DFT results

1. an intermediate of the gas-phase oxidative addition Rh(EtCp) + PH3 → RhH(EtCp)(PH2), triplet, with both the old and the new bonds: ωB97X-D3(BJ) P-H bond length (bond that breaks during the reaction) 1.64 Å, P-H MBO (bond broken on reaction) 0.58, Rh–P distance (bond formed in the reaction) 2.26 Å, Mayer bond order of the Rh–P bond formed in the reaction 0.80, Rh–H distance (bond formed in the reaction) 1.69 Å, Mayer bond order of the Rh–H bond formed in the reaction 0.41